DFT results

r²SCAN predicts that Al5 C3 N1 in P63mc, no. 186 (ε_biax = +1% in the (0001) plane) has a strain energy E_s of 3.118 meV/atom and an average in-plane stress (tensile positive) of 4.336 GPa. MACE-MPA-0 (machine-learned potential) gives Na3Ag3Sb2 in R-3m (+2% uniaxial strain along [0001], other dimensions held) a strain energy E_s of 1.939 meV/atom and a uniaxial stress (+ tensile, − compressive) of 1.123 GPa. non-SCC DFTB (tight binding) predicts that 27R-SiC in R3m (-3% uniaxial strain along [1-100]) has a strain energy E_s of 14.16 meV/atom and a uniaxial stress (+ tensile, − compressive) of -14.66 GPa. DFT-LDA predicts that wurtzite gallium monophosphide in P63mc, no. 186 (ε_biax = +1.2% in the (10-10) plane) has a strain energy E_s of 3.410 meV/atom and an average in-plane stress (tensile positive) of 2.242 GPa.